Computed values

PBE+D3(BJ) predicts that 1T-PtSe2 (P-3m1) (+0.75% biaxial strain in the (0001) plane) has a unit-cell edge length a of 3.800 Å, a lattice constant c of 4.769 Å, a volumetric mass density of 9.830 g/cm3, a nearest-neighbor distance averaged over all atoms of 2.532 Å, a shortest Pt–X distance (X in the first shell) of 2.532 Å and a maximum distance from Pt to its first-shell neighbors of 2.532 Å. In experiments on unstrained PtSe2 (CdI2 type (C6), P-3m1), a = 3.72, c = 5.06 Å. In experiments on unstrained PtSe2 (P-3m1), the density is 9.53 g/cm³.